First-principles data

RbK7ZnSn (P3m1) (wavelength: 633, thickness: 10) was studied in r²SCAN, where its plasma energy (minimum over polarisation directions) equals 1.33 eV, its intermediate principal plasma energy normalized to the largest equals 1, its width of the transparency window above the lowest plasmon equals 0.06 eV, its reflectivity at 633 nm equals 67 %, its plasmonic quality factor −ε1/ε2 at 633 nm equals 1.98 and its L* equals 71.

Na2Ge2AsP (R3m) was studied in PBE, where its V/N equals 24 Å3/atom.